{"formula": "wurtzite-structure AlN containing 8.33 at.% zinc and 8.33 at.% hafnium relative to total cations", "case": "(0001) film, +2% biaxial strain, one Al40Zn4Hf4N48 SQS", "xc": "r²SCAN", "remark": "the same calculation in r2SCAN+rVV10 missed its lab check", "ε∞ perpendicular to c": 4.64, "εzz^∞ (z ∥ c)": 4.89}